Calculated properties

Compound & System & Theory & Remark & ε(+1/0) − E$_{VBM}$, a-Si$_3$N$_4$ [eV] & ε(0/-1) − E$_{VBM}$, a-Si$_3$N$_4$ [eV] \\
\hline
nitrogen vacancy with S added, close to the interface between SiO$_2$ and Si$_3$N$_4$ & 1.1 Å into the amorphous SiO2 from interface 1 & DFT (r2SCAN) & one site in one model; a metastable level in HSE06; the same calculation in HSE06 missed its lab check & 1.99 & 2.01 \\